Calculated properties

At the r²SCAN level, Ag substituting for Si in Ru2Si in Pnma (1 in 8) shows a substitution energy E_sub of 4.17 eV.
At the r²SCAN level, a neutral Sn monovacancy in Ni9Sn2Sb in I4/mmm, #139 (48-atom cell) shows an average nearest-neighbor outward relaxation at the defect site of -0.118 Å and a greatest distance moved by any host atom of 0.145 Å.
According to MACE-MPA-0 (machine-learned potential), Cs2TaVCl12 in P2/m, #10 has a Γ-point frequency of the computational cell's topmost phonon branch of 354.2 cm^-1 and an E_mix (ref. CsVCl6 and CsTaCl6, both C2/m) of 2.275 meV per atom.
At the PBEsol level, Rh4Ni in I4/mmm, #139 shows a calculated band gap of 0.00 eV.